Computed values

| Formula | System | Method | Calculated width of the largest electronic gap close to E_F [eV] | Calculated gap between the highest occupied and lowest unoccupied levels [eV] | net spin magnetic moment per cell [μB] | Highest spin magnetic moment among all atomic sites [μB] |
|---|---|---|---|---|---|---|
| K2NiF4-type calcium orthosilicate | bismuth on the calcium site, 1-in-18 replacement | HSE06 hybrid DFT | 4.102 | 0.579 | 1 | 0.396 |